We ran HSE06-D3(BJ)//r²SCAN+rVV10 on the reaction O-Zr(MeCp)2(OMe)* + H2O → O-Zr(MeCp)2(OH)* + MeOH (co-reactant's ligand exchange; following O-H* + Zr(MeCp)2Me(OMe) → O-Zr(MeCp)2(OMe)* + CH4; the grafted Zr is bonded to one O of the surface) on α-cristobalite SiO2(101) at a hydroxyl coverage of 4.9 nm⁻² (one OH per silanol Si) (1.63 nm² supercell) and found that its theoretical HOMO–LUMO gap of the thin slab before reaction (including surface states) is 4.61 eV, its highest occupied level of the slab relative to the vacuum level before the reaction is -5.89 eV, its E_LUMO of the slab vs. vacuum (before the step) is -1.28 eV, its theoretical transition-state bandgap of the thin slab with surface states included is 5.08 eV, its theoretical thin-slab Eg including surface states after reaction and desorption of any gaseous byproduct is 5.08 eV and its vacuum-referenced highest occupied level of the reacted slab once any volatile product has desorbed is -6.05 eV. When the reaction Si-H* + Ge2H6 → Si-GeH3* + GeH4 (ligand exchange on a hydrogen-ended surface; GeH3 = germyl) on Si(100)-(2×1) with a monolayer of hydrogen (one H on every dimerized Si) (1.18 nm² supercell) is calculated with HSE06-D3(BJ)//r²SCAN+rVV10 (remark: its k-points omit Γ, so the gap may be too wide), the theoretical HOMO–LUMO gap of the thin slab before reaction (including surface states) is 2.12 eV, the highest occupied level of the slab relative to the vacuum level before the reaction is -5.50 eV, the E_LUMO of the slab vs. vacuum (before the step) is -3.38 eV, the theoretical transition-state bandgap of the thin slab with surface states included is 2.08 eV, the theoretical thin-slab Eg including surface states after reaction and desorption of any gaseous byproduct is 2.12 eV and the vacuum-referenced highest occupied level of the reacted slab once any volatile product has desorbed is -5.68 eV.